DFT results

At the transition-state theory on r²SCAN+rVV10 level, the reaction [C4H10O3P]H* + RuCp2 → [C4H10O3P]Ru(C5H5)* + CpH (RuCp2 = bis(cyclopentadienyl)ruthenium) at a full inhibitor layer of butylphosphonic acid (bound by BuPO3H2 → PC4H10O3* + ½ H2; 5.7 per nm²) on bare (0001) face of ruthenium (1.57 nm² periodic slab, gas held at 10 Pa) (remark: not checked against measurements; from a constrained structure, not a true saddle; the final products' energy is unknown; the reference layer relaxed to a lower form; with estimated vibrations) shows a log10 of the net rate per site in s⁻¹, ignoring competing reactions (150 °C) of -85.5, a log10 of the net rate per site in s⁻¹, ignoring competing reactions (250 °C) of -69.2 and a log10 of the net rate per site in s⁻¹, ignoring competing reactions (350 °C) of -58.1.
At the transition-state theory on HSE06-D3(BJ)//r²SCAN+rVV10 level, the reaction O-H* + Mo(PhEt)2 → O-Mo(PhEt)(PhEt·H)* (Mo(PhEt)2 = bis(ethylbenzene)molybdenum) at a full inhibitor layer of acetylacetone (enol) (bound by Hacac + OH* → C5H7O2* + H2O; 3.6 per nm²), less one molecule per cell, on a-Al<sub>2</sub>O<sub>3</sub> slab with 7.2 surface OH per nm² (1.11 nm² periodic slab, gas held at 10 Pa) (remark: not checked against measurements; a lower path may exist; an unconfirmed saddle; crowded by its periodic images; one patch of a glass that a learned potential made; the product can fall back, so it assumes a further step that takes 1 s; the slab has a lower form; with estimated vibrations) shows a log10 of the net rate per site in s⁻¹, ignoring competing reactions (150 °C) of -35.9, a log10 of the net rate per site in s⁻¹, ignoring competing reactions (250 °C) of -32.1 and a log10 of the net rate per site in s⁻¹, ignoring competing reactions (350 °C) of -29.6.
According to transition-state theory on optB88-vdW//r²SCAN+rVV10, the reaction N-H* + HfCl4 → N-HfCl3* + HCl at a full inhibitor layer of methanesulfonic acid (bound by MeSO3H + NH2* → CH3SO3* + NH3; 3.4 per nm²) on amorphous Si<sub>3</sub>N<sub>4</sub> with surface densities of 4.3 NH<sub>2</sub> and 4.3 NH per nm² (1.16 nm² periodic slab, gas held at 10 Pa) (remark: not checked against measurements; its edge-sharing tetrahedra may be unusually reactive; one patch of a glass that a learned potential made; the slab has a lower form; with estimated vibrations) has a log10 of the net rate per site in s⁻¹, ignoring competing reactions (150 °C) of -14.9, a log10 of the net rate per site in s⁻¹, ignoring competing reactions (250 °C) of -10.0 and a log10 of the net rate per site in s⁻¹, ignoring competing reactions (350 °C) of -8.3.
At the transition-state theory on r²SCAN+rVV10 level, the reaction Ru(tmm)(CO)3 → Ru(tmm)(CO)2* + CO* (Ru(tmm)(CO)3 = tricarbonyl(trimethylenemethane)ruthenium) at a full inhibitor layer of N,N-dimethylaniline (bound by PhNMe2 → C8H10N* + ½ H2; 2.2 per nm²), less one molecule per cell, on clean (100) surface of TiN (1.78 nm² periodic slab, gas held at 10 Pa) (remark: not checked against measurements; its electronic state is in doubt; the product can fall back, so it assumes a further step that takes 1 s; with estimated vibrations) shows a log10 of the net rate per site in s⁻¹, ignoring competing reactions (150 °C) of -1.0, a log10 of the net rate per site in s⁻¹, ignoring competing reactions (250 °C) of -3.4 and a log10 of the net rate per site in s⁻¹, ignoring competing reactions (350 °C) of -5.0.
According to transition-state theory on rev-vdW-DF2//r²SCAN+rVV10, the reaction thiophene → C4H4S* (with its ring open) on bare (110) face of molybdenum (1.12 nm² periodic slab, gas held at 10 Pa) (remark: this method missed its lab check on sticking probabilities; the saddle may be that of another motion) has a log10 of the net rate per site in s⁻¹, ignoring competing reactions (150 °C) of 4.4, a log10 of the net rate per site in s⁻¹, ignoring competing reactions (250 °C) of 4.4, a log10 of the net rate per site in s⁻¹, ignoring competing reactions (350 °C) of 4.4 and a log10 of the net rate per site in s⁻¹, ignoring competing reactions (450 °C) of 4.3.
According to transition-state theory on HSE06-D3(BJ)//r²SCAN+rVV10, the reaction O-[C5H13O2Si]* + HfI4 → O-HfI3* + [C5H13O2Si]I at a full inhibitor layer of trimethoxy(propyl)silane (bound by Si(nPr)(OMe)3 + H* → SiC5H13O2* + CH4O; 2.8 per nm²), less one molecule per cell, on a-SiO<sub>2</sub> slab with 4.1 surface OH per nm² (1.45 nm² periodic slab, gas held at 10 Pa) (remark: not checked against measurements; one patch of a glass that a learned potential made; the slab has a lower form; with estimated vibrations) has a log10 of the net rate per site in s⁻¹, ignoring competing reactions (150 °C) of -13.3, a log10 of the net rate per site in s⁻¹, ignoring competing reactions (250 °C) of -8.3 and a log10 of the net rate per site in s⁻¹, ignoring competing reactions (350 °C) of -6.1.
At the transition-state theory on rev-vdW-DF2//r²SCAN+rVV10 level, the reaction O-H* + HfCp(OMe)3 → O-Hf(C5H5)(OMe)2* + MeOH (HfCp(OMe)3 = (cyclopentadienyl)trimethoxohafnium) at a full inhibitor layer of bis(dimethylamino)dimethylsilane (bound by SiMe2(NMe2)2 + H* → SiC4H12N* + C2H7N; 1.7 per nm²) on a-HfO<sub>2</sub> slab with 6.7 surface OH per nm² (1.19 nm² periodic slab, gas held at 10 Pa) (remark: not checked against measurements; from a constrained structure, not a true saddle; includes a rearrangement of the surface; one patch of a glass that a learned potential made; the top may be a constrained point on the way into the layer; with estimated vibrations) shows a log10 of the net rate per site in s⁻¹, ignoring competing reactions (150 °C) of -11.0, a log10 of the net rate per site in s⁻¹, ignoring competing reactions (250 °C) of -10.4 and a log10 of the net rate per site in s⁻¹, ignoring competing reactions (350 °C) of -9.9.
At the transition-state theory on optB88-vdW//r²SCAN+rVV10 level, the reaction HfCl4 → HfCl3* + Cl* at a full inhibitor layer of acetylacetone (enol) (bound by Hacac → C5H7O2* + ½ H2; 2.7 per nm²), less one molecule per cell, on bare (110) face of tungsten (1.48 nm² periodic slab, gas held at 10 Pa) (remark: not checked against measurements; the product can fall back, so it assumes a further step that takes 1 s; with estimated vibrations) shows a log10 of the net rate per site in s⁻¹, ignoring competing reactions (150 °C) of -1.2, a log10 of the net rate per site in s⁻¹, ignoring competing reactions (250 °C) of -0.9 and a log10 of the net rate per site in s⁻¹, ignoring competing reactions (350 °C) of -0.7.
At the transition-state theory on optB88-vdW//r²SCAN+rVV10 level, the reaction [C4H6O2]H* + RuO4 → [C4H6O2]ORuO2(OH)* at a full inhibitor layer of butanoic acid (bound by nPrCOOH → C4H7O2* + ½ H2; 6.1 per nm²) on bare (111) face of copper (1.48 nm² periodic slab, gas held at 10 Pa) (remark: not checked against measurements; an unconfirmed saddle; the adsorbed precursor is ionized, so this holds only at about one per cell; with estimated vibrations) shows a log10 of the net rate per site in s⁻¹, ignoring competing reactions (150 °C) of -6.6, a log10 of the net rate per site in s⁻¹, ignoring competing reactions (250 °C) of -5.4 and a log10 of the net rate per site in s⁻¹, ignoring competing reactions (350 °C) of -4.5.